Simulation summary

1. pseudomorphic Al0.25Ga0.75N/GaN(0001), Al atom (bonded to 4 N at 1.85 to 2.13 Å; 2.0 Å from the defect's centre; 3.3 Å into the Al0.25Ga0.75N from the interface at the Ga face (0001) of GaN) at interstitial H (charge +1; 5.3 Å into the Al0.25Ga0.75N from the interface at the Ga face (0001) of GaN) in a stack: PBEsol ΔSCF on HSE06 geometries (remark: atoms' shifts narrowly missed their lab check; one small model of the interface; the alloy is an ordered stand-in; the frozen core made Al's shifts 12% off in test molecules) core-level Al 2p binding-energy shift (relative to the mean line inside the Al0.25Ga0.75N without the defect) 0.90 eV, initial-state part of the Al 2p shift (relative to the mean line inside the Al0.25Ga0.75N without the defect) 0.97 eV, final-state (screening) part of the Al 2p shift (relative to the mean line inside the Al0.25Ga0.75N without the defect) -0.07 eV